Simulation summary

Formula & System & Functional & d(N_ads–Rh_surf), shortest [Å] & Intra-adsorbate N–H bond length [Å] & N-N bond length of the adsorbed species [Å] \\
\hline
NH2NH adsorbed on Rh(111) precovered with 1.9 (Cp) per nm² & 1.57 nm² cell & rev-vdW-DF2 & 2.08 & 1.03 & 1.45 \\